VO(201) surface in Pmmn by r²SCAN → surface energy 1.91 J/m²
Sc2ZrN3 in Immm, (010) surface by GGA-PBEsol → surface energy 1.48 J/m²
YAlTeO₆(101̄1) surface in P3̄1c by r²SCAN (remark: may be polar) → surface energy 1.59 J/m²
K₂Zn(NH₂)₄(100) surface in P1̄ by r²SCAN+rVV10 → surface energy 0.27 J/m²
Zr6Tc5Au in Immm, (123) surface by r²SCAN → surface energy 2.27 J/m²
AgMgGaTe3 in C2221, (301) surface by r²SCAN+rVV10 → surface energy 0.47 J/m²
BaSbO₂Cl(010) surface in Cmcm by r²SCAN (remark: may be polar) → surface energy 1.20 J/m²
SbTeSe₃(102̄) surface in P1̄ by r²SCAN+rVV10 → surface energy 0.18 J/m²
KCu₃Te₂(401̄) surface in C2/m by r²SCAN+rVV10 → surface energy 0.49 J/m²
Ca4Ti3O10 in Pbca, (100) surface by r²SCAN → surface energy 1.04 J/m²
cubic SrTiO3 in Pm-3m, (100) surface by r²SCAN+rVV10 → surface energy 1.60 J/m²
SrZnSe₂(010) surface in Pmn2₁ by r²SCAN+rVV10 → surface energy 0.47 J/m²
PbGeO₃(31̄2̄1) surface in R3̄ by r²SCAN → surface energy 0.45 J/m²
Ra₂Sn(101) surface in Pnma by r²SCAN (remark: may be polar) → surface energy 0.50 J/m²
AgOF(110) surface in P1̄ by r²SCAN → surface energy 0.27 J/m²
Pb2P2Se6 in P21/c, (100) surface by r²SCAN+rVV10 → surface energy 0.29 J/m²